Calculated properties

r2SCAN+rVV10//rev-vdW-DF2 predicts that CH₂CHCCH/β-Mo₂N(001) (mixed Mo/N termination) (remark: the same calculation in rev-vdW-DF2 missed its lab check on binding energies; the program warned about an electronic state) has an adsorption free energy in the harmonic approximation at 200 °C and 10 Pa of -2.55 eV, an adsorption free energy in the harmonic approximation at 300 °C and 10 Pa of -2.24 eV and an adsorption free energy in the harmonic approximation at 400 °C and 10 Pa of -1.94 eV.

r2SCAN+rVV10//rev-vdW-DF2 gives TiCpCl3 adsorbed on N/Ti-terminated TiN(100) (remark: the same calculation in rev-vdW-DF2 missed its lab check on binding energies) an adsorption free energy in the harmonic approximation at 200 °C and 10 Pa of -1.24 eV, an adsorption free energy in the harmonic approximation at 300 °C and 10 Pa of -0.97 eV and an adsorption free energy in the harmonic approximation at 400 °C and 10 Pa of -0.72 eV.

RPBE//rev-vdW-DF2 predicts that Hacac adsorbed on Al-terminated RuAl(100) (Hacac: acetylacetone (enol)) (remark: the same calculation in rev-vdW-DF2 missed its lab check on binding energies; some starts fell apart, so it may be short-lived) has an adsorption free energy in the harmonic approximation at 200 °C and 10 Pa of 0.19 eV, an adsorption free energy in the harmonic approximation at 300 °C and 10 Pa of 0.50 eV and an adsorption free energy in the harmonic approximation at 400 °C and 10 Pa of 0.81 eV.

rev-vdW-DF2 predicts that SiCl3F adsorbed on Si-terminated tetragonal MoSi2(112) (remark: this method missed its lab check on binding energies) has an adsorption free energy in the harmonic approximation at 200 °C and 10 Pa of 0.82 eV, an adsorption free energy in the harmonic approximation at 300 °C and 10 Pa of 1.06 eV and an adsorption free energy in the harmonic approximation at 400 °C and 10 Pa of 1.29 eV.

rev-vdW-DF2 predicts that the MoF₄/Mo(110) adsorption system (remark: this method missed its lab check on binding energies) has an adsorption free energy in the harmonic approximation at 200 °C and 10 Pa of -2.81 eV, an adsorption free energy in the harmonic approximation at 300 °C and 10 Pa of -2.50 eV and an adsorption free energy in the harmonic approximation at 400 °C and 10 Pa of -2.20 eV.

r2SCAN+rVV10//rev-vdW-DF2 predicts that the AlCl₃/Ir(111) adsorption system (remark: the same calculation in rev-vdW-DF2 missed its lab check on binding energies) has an adsorption free energy in the harmonic approximation at 200 °C and 10 Pa of -1.18 eV, an adsorption free energy in the harmonic approximation at 300 °C and 10 Pa of -0.93 eV and an adsorption free energy in the harmonic approximation at 400 °C and 10 Pa of -0.68 eV.

RPBE//rev-vdW-DF2 gives Al(CH3)Br2 adsorbed on Al-terminated Al3Ta(110) (remark: the same calculation in rev-vdW-DF2 missed its lab check on binding energies) an adsorption free energy in the harmonic approximation at 200 °C and 10 Pa of 0.15 eV, an adsorption free energy in the harmonic approximation at 300 °C and 10 Pa of 0.42 eV and an adsorption free energy in the harmonic approximation at 400 °C and 10 Pa of 0.68 eV.

rev-vdW-DF2 gives cyclo[CH(CH3)CH2CH2CH2CH2] adsorbed on Pt(111) (remark: this method missed its lab check on binding energies) an adsorption free energy in the harmonic approximation at 200 °C and 10 Pa of 0.41 eV, an adsorption free energy in the harmonic approximation at 300 °C and 10 Pa of 0.66 eV and an adsorption free energy in the harmonic approximation at 400 °C and 10 Pa of 0.92 eV.

r2SCAN+rVV10//rev-vdW-DF2 gives Hdmap adsorbed on Al/Ni-terminated NiAl(110) (Hdmap: 1-dimethylamino-2-propanol) (remark: the same calculation in rev-vdW-DF2 missed its lab check on binding energies) an adsorption free energy in the harmonic approximation at 200 °C and 10 Pa of 0.13 eV, an adsorption free energy in the harmonic approximation at 300 °C and 10 Pa of 0.40 eV and an adsorption free energy in the harmonic approximation at 400 °C and 10 Pa of 0.67 eV.

optB88-vdW//rev-vdW-DF2 predicts that RhCp(CO)2 adsorbed on Si-terminated MnP-type RhSi(011) (axes b < a < c) (remark: the same calculation in rev-vdW-DF2 missed its lab check on binding energies; some starts fell apart, so it may be short-lived) has an adsorption free energy in the harmonic approximation at 200 °C and 10 Pa of -0.59 eV, an adsorption free energy in the harmonic approximation at 300 °C and 10 Pa of -0.30 eV and an adsorption free energy in the harmonic approximation at 400 °C and 10 Pa of -0.01 eV.

optB88-vdW//rev-vdW-DF2 predicts that Si₃H₈ on (131)-oriented C54 TiSi₂ with a mixed Si/Ti terminating layer (crystal axes chosen so that a < b < c) (remark: the same calculation in rev-vdW-DF2 missed its lab check on binding energies) has an adsorption free energy in the harmonic approximation at 200 °C and 10 Pa of -0.41 eV, an adsorption free energy in the harmonic approximation at 300 °C and 10 Pa of -0.09 eV and an adsorption free energy in the harmonic approximation at 400 °C and 10 Pa of 0.23 eV.

r2SCAN+rVV10//rev-vdW-DF2 gives the CH₃CH₂OH/Cu(111) adsorption system (remark: the same calculation in rev-vdW-DF2 missed its lab check on binding energies) an adsorption free energy in the harmonic approximation at 200 °C and 10 Pa of 0.50 eV, an adsorption free energy in the harmonic approximation at 300 °C and 10 Pa of 0.73 eV and an adsorption free energy in the harmonic approximation at 400 °C and 10 Pa of 0.96 eV.